Computed values

compound; symmetry; case; method; result
TiS3; Cmcm; -0.75% biaxial strain in the (010) plane; PET-MAD-S 1.6+D3(BJ) (machine-learned potential); lowest zone-center optical phonon frequency (negative if imaginary) 70.14 cm^-1
D019 Ni₃Sn; -; -; LDA; lowest zone-center optical phonon frequency (negative if imaginary) 103.9 cm^-1
Th2NAsO; P3m1; +1% biaxial strain in the (0001) plane; PBEsol; lowest zone-center optical phonon frequency (negative if imaginary) 92.00 cm^-1
SrLuPt₂Ga₂; P3̄m1, No. 164; -; PBEsol; "lowest zone-center optical phonon frequency (negative if imaginary) 70.23 cm^-1; ab-plane electron-phonon resistivity at 300 K 17.63 μΩ·cm; ρ_ph(300 K) along c 61.11 μΩ·cm; EPC constant λ 0.475; electron mean free path at 300 K 5.749 nm"